Calculated properties

When Be on Ga's site in luzonite Ga3AlAs4 (space group P-43m) (an ordered alloy) is calculated with DD-RSH-CAM + a hydrogenic model with r²SCAN's band mass (remark: this method missed its lab check), the acceptor ionization energy (-1/0) is 0.04 eV and the charge-state transition level (-1/0) under the CBM is 1.85 eV.

When a substitutional calcium impurity at the gallium site paired with a substitutional beryllium impurity at the gallium site (CaGa–BeGa) in beta-gallia (charge-state-specific ground-state geometry) is calculated with HSE06 (remark: the pair may not be bound; its two charges lie on unlike sites or axes; not checked against measurements), the charge-state transition level (-2/-1) referenced to the VBM is 1.84 eV, the rate of change with pressure of ET − EV for the (-1/-2) level is 8 meV/GPa and the pressure coefficient of the (-1/-2) transition level relative to the conduction band, as depth below the CBM is 39 meV/GPa.

When an adatom of Cl on free-standing monolayer 2H-WSe2 is calculated with dielectric-dependent range-separated hybrid r²SCAN (remark: a charge is only barely stable; such values missed their lab check), the charge-state transition level (0/+1) referenced to the VBM is 0.12 eV, the donor ionization energy (0/+1) is 2.45 eV and the charge-state transition energy E(+1/0) on the absolute vacuum scale is -5.64 eV.

We ran r²SCAN with HSE06 band edges on a substitutional iron impurity at the silicon site (FeSi) in tetragonal HfSiO4 (hafnium(IV) silicate) (space group I4_1/amd) (remark: less sure for a partly filled d or f shell; the host's gap may be too narrow; this method missed its lab check) and found that its charge-state transition level (-2/-1) referenced to the VBM is 5.34 eV and its charge-state transition level (-2/-1) under the CBM is 1.91 eV.

We ran DD-RSH-CAM on a gold interstitial defect (Au_i) in rhombohedral barium titanium oxide (remark: a lower state may be missing; spin-orbit coupling matters here, and is left out; less sure for a partly filled d or f shell; this method missed its lab check) and found that its charge-state transition level (+1/+3) referenced to the VBM is 2.77 eV and its charge-state transition level (+1/+3) under the CBM is 2.42 eV.

We ran DD-RSH-CAM on a substitutional rhenium impurity at the zirconium site (ReZr) in zircon (ZrSiO4) (remark: spin-orbit coupling matters here, and is left out; less sure for a partly filled d or f shell; a charge may not be stable) and found that its charge-state transition level (-2/-1) referenced to the VBM is 7.03 eV and its charge-state transition level (-2/-1) under the CBM is 0.97 eV.

When a substitutional chromium impurity at the zirconium site (CrZr) in antiferroelectric lead zirconium oxide is calculated with G0W0 from r²SCAN + r²SCAN relaxation energies (remark: less sure for a partly filled d or f shell; a charge may not be stable; the host's gap is unsure; not converged with the cell's size; not checked against measurements), the charge-state transition level (+1/+2) referenced to the VBM is 0.99 eV.

When a silicon vacancy paired with a substitutional magnesium impurity at the silicon site (VSi–MgSi) in 4H-carborundum (both on k sites of Si, spin moment 1 μB in charge state -1 and 2 μB in charge state -2, metastable in charge state -2) is calculated with HISS (remark: the same atoms are lower as another defect; may be a broken-symmetry spin state; the spin is unsure; the pair isn't bound at some charges; this method missed its lab check), the charge-state transition level (-2/-1) referenced to the VBM is 2.11 eV and the charge-state transition level (-2/-1) under the CBM is 1.57 eV.